Formula & System & Functional & Remark & Magnetic moment of the Co impurity [μB] \\
\hline
Co at the Σ9 (221)[1-10] symmetric tilt grain boundary in fcc Rh & substituting for Rh, 1.15 solute atoms per nm² & DFT (LDA) & - & 1.34 \\
Co in fcc Cu (at the Σ5 (001) twist GB) & solute in place of Cu, solute density per area 1.56 nm⁻² & DFT (PBEsol) & - & 1.53 \\
Co in fcc Ir (at the Σ5 (001) twist GB) & solute in place of Ir, solute density per area 1.35 nm⁻² & DFT (PBEsol) & the functionals differ on the solute's moment & 1.07 \\
Co substituting for Al at the Σ7 (321)[-111] symmetric tilt grain boundary in CsCl-type NiAl & 1.09 solute atoms per nm² & DFT (PBEsol) & - & 1.25 \\